DFT results

a-InGaZnO4 cooled at a rate of 270 × 10¹² K/s, Zn atom (neighbours O at 1.95, 2.01 and 2.08 Å; H at 1.64 Å; nearest metal Zn at 3.01 Å; 1.64 Å from the defect) at interstitial H (charge -1; as H on metal; nearest metals Zn at 1.6 Å, Zn at 1.8 Å, In at 2.7 Å, Zn at 3.2 Å and Zn at 3.6 Å) by HSE06 ΔSCF on r2SCAN geometries (remark: not checked against measurements; a learned potential made the glass; the structure isn't a minimum in HSE06; usually not the lowest form at this charge; without the cell's charged background, about 0.2 eV higher per unit of positive charge) => core-electron binding energy shift ΔCEBE of Zn 2p from the Zn mean in the defect-free film -0.11 eV
amorphous 1:2:1 indium-gallium-zinc oxide, Zn atom (neighbours O at 1.92, 2.04 and 2.05 Å; H at 1.61 Å; nearest metal Ga at 3.00 Å; 1.61 Å from the defect) at interstitial H (charge -1; as H on metal; nearest metals Zn at 1.6 Å, In at 2.2 Å, Ga at 2.2 Å, Ga at 3.3 Å and Zn at 3.6 Å) by HSE06 ΔSCF on r2SCAN geometries (remark: not checked against measurements; a learned potential made the glass; usually not the lowest form at this charge; includes a lasting rearrangement of the glass; without the cell's charged background, about 0.2 eV higher per unit of positive charge) => core-electron binding energy shift ΔCEBE of Zn 2p from the Zn mean in the defect-free film -0.10 eV
amorphous In-Ga-Zn oxide (In:Ga:Zn = 1:1:2), random atom, defect-free by LAK ΔSCF on r2SCAN geometries (remark: not checked against measurements; a learned potential made the glass) => Zn 2p core-level shift (CLS) averaged over 12 sites and referenced to the mean Zn binding energy in the defect-free film -0.09 eV, Zn 2p BE shift vs. the defect-free film's Zn mean (lowest of 12 sites) -0.54 eV, ΔBE(Zn 2p) relative to the Zn mean in the defect-free film (max of 12 sites) 0.44 eV, 1-sigma scatter of the zinc 2p core-electron binding energy shift (ΔCEBE) across 12 sites 0.28 eV, Zn 2p XPS binding-energy shift from the element's average in the defect-free film (mean over the 8 sites 4-fold coordinated by O) -0.20 eV, Zn 2p XPS binding-energy shift from the element's average in the defect-free film (mean over the 4 sites 5-fold coordinated by O) 0.12 eV
amorphous 4:1:1 indium-gallium-zinc oxide, Zn atom (neighbours O at 1.92, 1.97, 2.03 and 2.44 Å; nearest metal Zn at 2.84 Å; 3.95 Å from the defect) at an O vacancy (charge +2; the missing O was bonded to 3 In and 1 Ga; nearest metals Ga at 1.6 Å, In at 2.1 Å, In at 2.5 Å, In at 2.8 Å and In at 3.3 Å) by r2SCAN ΔSCF (remark: not checked against measurements; a learned potential made the glass; without the cell's charged background, about 0.2 eV higher per unit of positive charge) => core-electron binding energy shift ΔCEBE of Zn 2p from the Zn mean in the defect-free film 0.26 eV
amorphous oxide of Ga and Zn in the atomic ratio 1:2, Zn atom (neighbours O at 1.93, 2.00 and 2.01 Å; H at 1.65 Å; nearest metal Zn at 2.66 Å; 1.65 Å from the defect) at an O vacancy holding one H (charge -1; as H on metal; the missing O was bonded to 2 Ga and 1 Zn; nearest metals Ga at 1.6 Å, Ga at 1.7 Å, Zn at 2.1 Å, Zn at 2.6 Å and Zn at 3.5 Å) by LAK ΔSCF on r2SCAN geometries (remark: not checked against measurements; a learned potential made the glass; metals trap two of the electrons, and in HSE06 such forms are almost never as stable as charge +1; without the cell's charged background, about 0.2 eV higher per unit of positive charge) => core-electron binding energy shift ΔCEBE of Zn 2p from the Zn mean in the defect-free film -0.31 eV
amorphous oxide of In and Zn in the atomic ratio 1:5, Zn atom (with a share of the trapped electrons; neighbours O at 1.94, 1.98 and 2.06 Å; nearest metal In at 2.85 Å; 4.37 Å from the defect) at interstitial H (charge -1; as a hydroxyl; nearest metals Zn at 2.3 Å, Zn at 2.4 Å, Zn at 2.4 Å, Zn at 2.5 Å and In at 2.8 Å) by r2SCAN ΔSCF (remark: not checked against measurements; a learned potential made the glass; it may ionize in a larger cell; metals trap two of the electrons, and in HSE06 such forms are almost never as stable as charge +1; without the cell's charged background, about 0.2 eV higher per unit of positive charge) => core-electron binding energy shift ΔCEBE of Zn 2p from the Zn mean in the defect-free film -0.11 eV
wurtzite ZnO (space group P63mc), Ga on Zn's site, charge +1, atom: Zn with 4 O at 1.95 to 2.03 Å, 3.3 Å from the defect by PBEsol ΔSCF on r2SCAN geometries (remark: such values missed their lab check, which had only other elements) => change in zinc 2p binding energy from its perfect-crystal value 0.51 eV
amorphous 5:1:6 indium-gallium-zinc oxide, Zn atom (neighbours O at 1.92, 1.94, 1.97 and 2.03 Å; nearest metal Zn at 2.89 Å; 2.39 Å from the defect) at interstitial H (charge +1; as a hydroxyl; nearest metals Zn at 2.4 Å, Zn at 2.6 Å, In at 2.7 Å, In at 2.9 Å and Zn at 3.0 Å) by HSE06 ΔSCF on r2SCAN geometries (remark: not checked against measurements; a learned potential made the glass; without the cell's charged background, about 0.2 eV higher per unit of positive charge) => core-electron binding energy shift ΔCEBE of Zn 2p from the Zn mean in the defect-free film 0.09 eV